Computed values

Task: estimate the AM05 result for orthorhombic SnSiGe2 [Pmn21, #31].
Answer: energy of mixing from SnGe and SiGe in the Pmna structure 40.32 meV/atom

Q: What does r²SCAN give for monoclinic MgBe3O4 [Cm, #8]?
A: The formation energy is -2.9 eV per atom.

Task: estimate the TM result for cubic CoNi7 [Fm-3m, #225].
Answer: formation energy 0.0 eV per atom

Q: What does HSE give for rhombohedral NaZn4As3 [R-3m, #166] (remark: doubtful: it includes the strain energy of another functional's geometry)?
A: The formation energy is -0.4 eV per atom.